Within PBEsol, the step along [1-10] on the (110) surface of RuAl (Pm-3m) (unreconstructed, one layer high, from the vicinal (4 4 -1) surface with terraces 11.9 Å wide, lowest-energy edge termination in PBEsol at midway chemical potentials, whose least coordinated atom is Al with 7 neighbours, with 0.5 more Al atoms per period than the crystal and its terraces would have, for the Al atom with 7 neighbours within 3.09 Å) is found to have a displacement u_⊥ from the bulk lattice site (normal to the vicinal plane, positive outwards) of -0.16 angstrom and an average relative bond-length change Δd/d_bulk of -2.6 %.
Within r2SCAN, the HfSi2(010) surface (Cmcm) (C49 structure, axes c < a < b, 21.9 Å slab, relaxed in the 1×1 cell, cut between atomic planes 1.55 Å apart, with Si outermost on both sides, for the Hf atom 0.56 Å below the outermost atom) is found to have an atomic displacement along the outward surface normal from the bulk-truncated position of -0.02 angstrom, a magnitude of the lateral shift from the unrelaxed bulk position of 0.00 angstrom, a q_Bader of 1.35 e and a minimum Hf-Si distance of 2.64 angstrom.